{"compound": "clean Ru(0001) surface", "system": "tetrakis(tert-butoxo)hafnium adsorbed on a full inhibitor layer of aniline (bound by aniline → C6H6N* + ½ H2; 1.9 per nm²), less one molecule per cell,, 1.57 nm² periodic slab model", "method": "transition-state theory on rev-vdW-DF2//r2SCAN+rVV10", "remark": "not checked against measurements; with estimated vibrations", "Arrhenius E_des for intact molecular desorption at 250 °C [eV]": 1.16, "decadic logarithm of the molecular desorption rate constant in s⁻¹ at 150 °C": 8.3, "decadic logarithm of the molecular desorption rate constant in s⁻¹ at 250 °C": 11.0, "decadic logarithm of the molecular desorption rate constant in s⁻¹ at 350 °C": 12.7}
{"compound": "amorphous SiO2 with 4.1 OH per nm²", "system": "trichloro(cyclopentadienyl)hafnium adsorbed on a full inhibitor layer of (dimethylamino)trimethylsilane (bound by SiMe3(NMe2) + H* → SiC3H9* + C2H7N; 2.8 per nm²), less one molecule per cell,, 1.45 nm² cell", "method": "transition-state theory on rev-vdW-DF2//r2SCAN+rVV10", "remark": "not checked against measurements; one patch of a glass that a learned potential made; the slab has a lower form; with estimated vibrations", "Arrhenius E_des for intact molecular desorption at 250 °C [eV]": 0.56, "decadic logarithm of the molecular desorption rate constant in s⁻¹ at 150 °C": 11.0, "decadic logarithm of the molecular desorption rate constant in s⁻¹ at 250 °C": 12.3}
{"compound": "amorphous Al2O3 with 7.2 OH/nm²", "system": "octylphosphonic acid adsorbed, 2.22 nm² periodic slab model", "method": "transition-state theory on r2SCAN+rVV10", "remark": "not checked against measurements; includes a surface proton's move; one patch of a glass that a learned potential made; the slab has a lower form", "Arrhenius E_des for intact molecular desorption at 250 °C [eV]": 2.89, "log10 of the desorption prefactor of the molecularly adsorbed species in s⁻¹ at 250 °C": 22.7, "decadic logarithm of the molecular desorption rate constant in s⁻¹ at 150 °C": -11.7, "decadic logarithm of the molecular desorption rate constant in s⁻¹ at 250 °C": -5.1, "decadic logarithm of the molecular desorption rate constant in s⁻¹ at 350 °C": -0.6, "decadic logarithm of the molecular desorption rate constant in s⁻¹ at 450 °C": 2.6}
{"compound": "amorphous HfO2 with 6.7 OH/nm²", "system": "tetrakis(dimethylamido)hafnium adsorbed on a full inhibitor layer of CF3COOH (bound by CF3COOH + OH* → C2O2F3* + H2O; 4.2 per nm²), less one molecule per cell,, 1.19 nm² periodic slab model", "method": "transition-state theory on r2SCAN+rVV10", "remark": "not checked against measurements; one patch of a glass that a learned potential made; with estimated vibrations", "Arrhenius E_des for intact molecular desorption at 250 °C [eV]": 0.84, "log10 of the desorption prefactor of the molecularly adsorbed species in s⁻¹ at 250 °C": 19.1, "decadic logarithm of the molecular desorption rate constant in s⁻¹ at 150 °C": 9.1, "decadic logarithm of the molecular desorption rate constant in s⁻¹ at 250 °C": 11.0, "decadic logarithm of the molecular desorption rate constant in s⁻¹ at 350 °C": 12.3}
{"compound": "bare TiN(100)", "system": "bis(cyclopentadienyl)ruthenium adsorbed on a full inhibitor layer of butanal (bound by butanal → C4H7O* + ½ H2; 5.6 per nm²), less one molecule per cell,, 1.78 nm² cell", "method": "transition-state theory on r2SCAN+rVV10", "remark": "not checked against measurements; with estimated vibrations", "Arrhenius E_des for intact molecular desorption at 250 °C [eV]": 0.53, "log10 of the desorption prefactor of the molecularly adsorbed species in s⁻¹ at 250 °C": 16.3, "decadic logarithm of the molecular desorption rate constant in s⁻¹ at 150 °C": 9.9, "decadic logarithm of the molecular desorption rate constant in s⁻¹ at 250 °C": 11.1, "decadic logarithm of the molecular desorption rate constant in s⁻¹ at 350 °C": 12.0}
{"compound": "clean W(110) surface", "system": "trichloro(cyclopentadienyl)hafnium adsorbed on a full inhibitor layer of (dimethylamino)trimethylsilane (bound by SiMe3(NMe2) → SiC5H14N* + ½ H2; 2.0 per nm²), less one molecule per cell,, 1.48 nm² periodic slab model", "method": "transition-state theory on optB88-vdW//r2SCAN+rVV10", "remark": "not checked against measurements; with estimated vibrations", "Arrhenius E_des for intact molecular desorption at 250 °C [eV]": 2.70, "decadic logarithm of the molecular desorption rate constant in s⁻¹ at 150 °C": -13.6, "decadic logarithm of the molecular desorption rate constant in s⁻¹ at 250 °C": -7.4, "decadic logarithm of the molecular desorption rate constant in s⁻¹ at 350 °C": -3.2}
{"compound": "β-Si3N4(0001) with 6.0 OH and 6.0 NH per nm²", "system": "tetrakis(dimethylamido)molybdenum adsorbed, 1.50 nm² cell", "method": "transition-state theory on rev-vdW-DF2//r2SCAN+rVV10", "remark": "not checked against measurements; the slab has a lower form", "Arrhenius E_des for intact molecular desorption at 250 °C [eV]": 0.73, "decadic logarithm of the molecular desorption rate constant in s⁻¹ at 150 °C": 9.2, "decadic logarithm of the molecular desorption rate constant in s⁻¹ at 250 °C": 10.8, "decadic logarithm of the molecular desorption rate constant in s⁻¹ at 350 °C": 11.9, "decadic logarithm of the molecular desorption rate constant in s⁻¹ at 450 °C": 12.7}
{"compound": "clean Mo(110) surface", "system": "tricarbonyl(trimethylenemethane)ruthenium adsorbed, 1.12 nm² periodic slab model", "method": "transition-state theory on r2SCAN+rVV10", "remark": "the adsorbed molecule has a nearly broken bond", "Arrhenius E_des for intact molecular desorption at 250 °C [eV]": 5.88, "log10 of the desorption prefactor of the molecularly adsorbed species in s⁻¹ at 250 °C": 20.3, "decadic logarithm of the molecular desorption rate constant in s⁻¹ at 150 °C": -49.7, "decadic logarithm of the molecular desorption rate constant in s⁻¹ at 250 °C": -36.3, "decadic logarithm of the molecular desorption rate constant in s⁻¹ at 350 °C": -27.3, "decadic logarithm of the molecular desorption rate constant in s⁻¹ at 450 °C": -20.8}